DFT results

With LDA, we obtain for BaPdAs (space group P-6m2) a volume of 24.7 Å³ per atom.
Calculations on Cu2HgSiSeTe3 (space group Cm) (Cm order with 50% unlike pairs) with r2SCAN yield a density of states within about 0.4 eV of the Fermi level of 0.275 states/eV per atom and an energy relative to the Cm order with 67% unlike pairs of 79.45 meV/atom.